{"compound": "shortite Na2Ca2C3O9", "system": "chlorine substituting for oxygen (Cl_O) (site 3 of 4), 11.1% Cl", "method": "r2SCAN+D3(BJ)", "net spin magnetization integrated over the cell [μ_B]": 1, "highest spin magnetic moment among all atomic sites [μ_B]": 0.228}
{"compound": "V2MnBr6", "space_group": "C2/m", "system": "neutral Mn-on-V antisite, 27-atom cell, from the pure elements", "method": "DFT (r2SCAN)", "remark": "not the ground state; doubtful: it includes the strain energy of another functional's geometry", "E_f [eV]": 0.13}
{"compound": "Bi3SeS3(010) surface", "space_group": "P21/m", "system": "3.8 Å film", "method": "DFT (r2SCAN)", "calculated band gap [eV]": 0.00}
{"compound": "Ag5Cu3(100) surface", "space_group": "I4mm", "system": "7.9 Å film", "method": "DFT (PBEsol)", "vacuum work function [eV]": 4.43}